When K<sub>2</sub>WOCl<sub>5</sub> in I4mm, no. 107 is calculated with PBEsol, the minimum optical phonon frequency ω<sub>min</sub> at the Γ point (imaginary modes negative) is -41.48 cm^-1. When MgHgS2 in R-3m is calculated with N12, the minimum optical phonon frequency ω<sub>min</sub> at the Γ point (imaginary modes negative) is 80.74 cm^-1, the average ε<sub>∞</sub> is 5.606, the orientationally averaged refractive index in the long-wavelength limit is 2.368 and the n<sub>e</sub> − n<sub>o</sub> is 0.864. When TaRuN in P4/nmm is calculated with PET-OMAD-S (machine-learned potential), the minimum optical phonon frequency ω<sub>min</sub> at the Γ point (imaginary modes negative) is 59.62 cm^-1. When Ga<sub>3</sub>AlNAs<sub>3</sub> in Amm2, no. 38 is calculated with PBEsol, the minimum optical phonon frequency ω<sub>min</sub> at the Γ point (imaginary modes negative) is 57.00 cm^-1. We ran PET-OMat-S (machine-learned potential) on Ag2InGaSe4 in I-42m and found that its minimum optical phonon frequency ω<sub>min</sub> at the Γ point (imaginary modes negative) is 36.08 cm^-1, its direction-averaged lattice contribution to the thermal conductivity at room temperature is 1.449 W/mK, its lattice thermal conductivity κ<sub>⊥</sub> (normal to c) at room temperature is 1.534 W/mK, its c-axis κ<sub>lat</sub> at room temperature is 1.280 W/mK and its κ<sub>l</sub>,avg (300 K, no isotope scattering) is 1.456 W/mK. When PbZnSSe in P6<sub>3</sub>mc, no. 186 (pressurized to 3 GPa) is calculated with LDA, the minimum optical phonon frequency ω<sub>min</sub> at the Γ point (imaginary modes negative) is 21.01 cm^-1. We ran HSE06 on Ti<sub>4</sub>CuAl<sub>5</sub> in P-6m2, no. 187 and found that its minimum optical phonon frequency ω<sub>min</sub> at the Γ point (imaginary modes negative) is 65.40 cm^-1. When Ba<sub>2</sub>InO<sub>3</sub>F in P4/nmm, no. 129 (under biaxial strain of -1% in the (001) plane) is calculated with PBEsol, the minimum optical phonon frequency ω<sub>min</sub> at the Γ point (imaginary modes negative) is 40.76 cm^-1, the average ε<sub>∞</sub> is 3.945, the orientationally averaged refractive index in the long-wavelength limit is 1.986 and the n<sub>e</sub> − n<sub>o</sub> is -0.050. When CaZn<sub>2</sub>Si<sub>2</sub> in I4/mmm, no. 139 is calculated with PBEsol, the minimum optical phonon frequency ω<sub>min</sub> at the Γ point (imaginary modes negative) is -32.92 cm^-1. When ferruccite (NaBF<sub>4</sub>) is calculated with PBEsol, the minimum optical phonon frequency ω<sub>min</sub> at the Γ point (imaginary modes negative) is 41.90 cm^-1. When MgCoGe in P4/nmm (+0.75% biaxial strain in the (001) plane) is calculated with optPBE-vdW, the minimum optical phonon frequency ω<sub>min</sub> at the Γ point (imaginary modes negative) is 134.7 cm^-1. We ran PBEsol on Ag<sub>2</sub>VPO<sub>6</sub> in C2/m, no. 12 (under biaxial strain of -1% in the (010) plane) and found that its minimum optical phonon frequency ω<sub>min</sub> at the Γ point (imaginary modes negative) is 14.10 cm^-1, its average ε<sub>∞</sub> is 5.456 and its orientationally averaged refractive index in the long-wavelength limit is 2.336.